hexagonal Co3Zn (space group P-6m2, #187) was studied in DFT-PBEsol, where its near-Fermi-level density of states (DOS, window half-width ≈ 0.2 eV) equals 0.965 states/eV per atom, its Fermi-surface average of v_F equals 2.604 10⁵ m/s, its spin polarization near E_F equals -48.56 %, its Voigt–Reuss–Hill shear modulus equals 73.67 GPa, its Young's modulus (Voigt–Reuss–Hill average) equals 196.4 GPa and its elastic stiffness c11 equals 290.6 GPa.
Within hybrid DFT (HSE06), rhombohedral AuMnS2 (space group R-3m, #166) (remark: doubtful: it relaxed to a cell whose proportions differ from the given one's by over 8%) is found to have a near-Fermi-level density of states (DOS, window half-width ≈ 0.2 eV) of 0.219 states/eV per atom, a spin polarization near E_F of 100 % and a maximum local spin moment of 4.207 Bohr magnetons.
hexagonal TeS (space group P63/mmc, #194) was studied in DFT (r2SCAN), where its near-Fermi-level density of states (DOS, window half-width ≈ 0.2 eV) equals 0.574 states/eV per atom and its ΔE (vs. P1 phase) equals 405.0 meV per atom.
TiTaGaC (space group P-3m1) (+3% biaxial strain in the (0001) plane, other dimensions held) was studied in DFT-PBEsol, where its near-Fermi-level density of states (DOS, window half-width ≈ 0.2 eV) equals 0.329 states/eV per atom, its strain-induced change in total energy equals 31.33 meV per atom and its average of the two in-plane principal stresses (tension taken as positive) equals 11.48 GPa.
trigonal MgCaPt2Al2 (space group P-3m1, #164) was studied in r²SCAN+rVV10, where its near-Fermi-level density of states (DOS, window half-width ≈ 0.2 eV) equals 0.373 states/eV per atom.
orthorhombic TaW2Cr (space group Imm2, #44) was studied in optPBE-vdW, where its near-Fermi-level density of states (DOS, window half-width ≈ 0.2 eV) equals 0.452 states/eV per atom and its Fermi-surface average of v_F equals 6.384 10⁵ m/s.
tetragonal SrMg6Al2 (space group P4/mmm, #123) was studied in hybrid DFT (HSE06), where its near-Fermi-level density of states (DOS, window half-width ≈ 0.2 eV) equals 0.311 states/eV per atom.
trigonal Pb2TiS3Se3 (space group P3m1, #156) (on the lattice of Sn2TiS3Se3) was studied in r²SCAN+D3(BJ), where its near-Fermi-level density of states (DOS, window half-width ≈ 0.2 eV) equals 0.187 states/eV per atom.
tetragonal HfZn2Ge (space group P4/mmm, #123) was studied in r²SCAN+SOC, where its near-Fermi-level density of states (DOS, window half-width ≈ 0.2 eV) equals 0.321 states/eV per atom and its Fermi-surface average of v_F equals 7.610 10⁵ m/s.
monoclinic Sn2GeSi (space group C2, #5) was studied in rev-vdW-DF2, where its near-Fermi-level density of states (DOS, window half-width ≈ 0.2 eV) equals 0.027 states/eV per atom.
Within DFT-PBEsol, L12 MnPt3 (space group Pm-3m) (-1.6% biaxial strain in the (110) plane) is found to have a near-Fermi-level density of states (DOS, window half-width ≈ 0.2 eV) of 0.823 states/eV per atom, a Fermi-surface average of v_F of 3.993 10⁵ m/s, a spin polarization near E_F of 32.50 %, a maximum local spin moment of 3.726 Bohr magnetons, a strain-induced change in total energy of 9.782 meV per atom and an average of the two in-plane principal stresses (tension taken as positive) of -6.801 GPa. Measurements on unstrained MnPt3 (Cu3Au type, Pm-3m) find an ordered moment of 3.6 μB (for Mn, 77 K, atomically ordered).
GeSi7C2 (space group R3m) (at 4 GPa) was studied in hybrid DFT (HSE06), where its near-Fermi-level density of states (DOS, window half-width ≈ 0.2 eV) equals 0.051 states/eV per atom.
tetragonal NbRh2Al (space group P4/mmm, #123) was studied in MN12-L, where its near-Fermi-level density of states (DOS, window half-width ≈ 0.2 eV) equals 0.505 states/eV per atom and its Fermi-surface average of v_F equals 6.215 10⁵ m/s.
rhombohedral Ga5N2P2As (space group R3m, #160) was studied in HSEsol, where its near-Fermi-level density of states (DOS, window half-width ≈ 0.2 eV) equals 0.044 states/eV per atom.
hexagonal Pt3InSb (space group P-6m2, #187) was studied in DFT (r2SCAN), where its near-Fermi-level density of states (DOS, window half-width ≈ 0.2 eV) equals 0.471 states/eV per atom.
tetragonal MgTaIr2 (space group I4/mmm, #139) was studied in HISS, where its near-Fermi-level density of states (DOS, window half-width ≈ 0.2 eV) equals 0.174 states/eV per atom and its Fermi-surface average of v_F equals 9.923 10⁵ m/s.
Within rMS-RPBEl, BaCuZnGa2 (space group I-4m2) is found to have a near-Fermi-level density of states (DOS, window half-width ≈ 0.2 eV) of 0.625 states/eV per atom.
tetragonal La2IrGaSb (space group P4/mmm, #123) was studied in HISS, where its near-Fermi-level density of states (DOS, window half-width ≈ 0.2 eV) equals 0.442 states/eV per atom.
NbVRuC (space group P-6m2) was studied in DFT (r2SCAN), where its near-Fermi-level density of states (DOS, window half-width ≈ 0.2 eV) equals 0.677 states/eV per atom.
Within DFT (r2SCAN), hexagonal TaNi5 (space group P-62m, #189) (-4.5% uniaxial strain along [0001], other dimensions held) is found to have a near-Fermi-level density of states (DOS, window half-width ≈ 0.2 eV) of 0.683 states/eV per atom, a strain-induced change in total energy of 32.02 meV per atom and a uniaxial stress (tension positive) of -21.03 GPa.
Within r²SCAN-L, trigonal TiZrTaSe6 (space group P3m1, #156) (-0.75% biaxial strain in the (0001) plane) is found to have a near-Fermi-level density of states (DOS, window half-width ≈ 0.2 eV) of 0.386 states/eV per atom.
Within BEEF-vdW, tetragonal Ba4Hg (space group I4/m, #87) is found to have a near-Fermi-level density of states (DOS, window half-width ≈ 0.2 eV) of 1.348 states/eV per atom.
Within DFT (r2SCAN), trigonal Y3Sb2Te (space group P-3m1, #164) is found to have a near-Fermi-level density of states (DOS, window half-width ≈ 0.2 eV) of 0.294 states/eV per atom, a ħω_p (directional average) of 3.649 eV, an ab-plane unscreened plasma frequency of 3.841 eV, an intraband plasma frequency ω_p (E ∥ c) of 3.230 eV, a ρ × λ (directional average) of 27.42 10⁻¹⁶ Ω m² and a ρλ perpendicular to the c-axis of 24.93 10⁻¹⁶ Ω m².
Mg5GaSn (space group P4/mmm) was studied in DFT (LDA), where its near-Fermi-level density of states (DOS, window half-width ≈ 0.2 eV) equals 0.308 states/eV per atom.
tetragonal AuCu2Zn (space group P4/mmm, #123) was studied in revTPSS, where its near-Fermi-level density of states (DOS, window half-width ≈ 0.2 eV) equals 0.302 states/eV per atom and its Fermi-surface average of v_F equals 10.03 10⁵ m/s.
Within DFT (LDA), gray tin (Sn) (-3% uniaxial strain along [110], other dimensions held) is found to have a near-Fermi-level density of states (DOS, window half-width ≈ 0.2 eV) of 0.080 states/eV per atom.
RhAl7 (space group P4/mmm) was studied in LDA+SOC, where its near-Fermi-level density of states (DOS, window half-width ≈ 0.2 eV) equals 0.335 states/eV per atom.
Within WC, NbCo4Ag (space group F-43m) is found to have a near-Fermi-level density of states (DOS, window half-width ≈ 0.2 eV) of 1.407 states/eV per atom, a spin polarization near E_F of -56.96 % and a maximum local spin moment of 0.867 Bohr magnetons.
cubic Ni2TiAl (space group Fm-3m, #225) was studied in hybrid DFT (HSE06), where its near-Fermi-level density of states (DOS, window half-width ≈ 0.2 eV) equals 0.621 states/eV per atom and its Fermi-surface average of v_F equals 4.127 10⁵ m/s.
tetragonal NbNi2Zn (space group P4/mmm, #123) was studied in DFT (r2SCAN), where its near-Fermi-level density of states (DOS, window half-width ≈ 0.2 eV) equals 0.548 states/eV per atom, its Fermi-surface average of v_F equals 4.249 10⁵ m/s, its ħω_p (directional average) equals 5.386 eV, its ab-plane unscreened plasma frequency equals 5.693 eV, its intraband plasma frequency ω_p (E ∥ c) equals 4.710 eV and its ρ × λ (directional average) equals 9.350 10⁻¹⁶ Ω m².
Within WC, orthorhombic LaHfC (space group Pmmn, #59) is found to have a near-Fermi-level density of states (DOS, window half-width ≈ 0.2 eV) of 0.941 states/eV per atom.
hexagonal HfTiBS (space group P63mc, #186) was studied in hybrid DFT (HSE06), where its near-Fermi-level density of states (DOS, window half-width ≈ 0.2 eV) equals 0.351 states/eV per atom.